Simulation summary

Formula	Space group	Functional	Remark	Formation enthalpy [eV per atom]
Ti3ZnAl2	P4/mmm	HSE06	doubtful: it includes the strain energy of another functional's geometry	-0.4